PbSnSSe [Pmm2, No. 25]; PET-OMat-S (machine-learned potential); formation energy -0.48 eV atom⁻¹
ordered W0.25Mo0.75S2 [Pmm2, No. 25]; r2SCAN+D3(BJ); formation energy -1.04 eV atom⁻¹
GeSc2Te4 [Cmme, No. 67]; PET-OMAD-S (machine-learned potential); formation energy -0.81 eV atom⁻¹
ordered ReSe1.5Te0.5 [P3m1, No. 156]; DFT (LDA) (remark: doubtful: it includes the strain energy of another functional's geometry); formation energy -0.03 eV atom⁻¹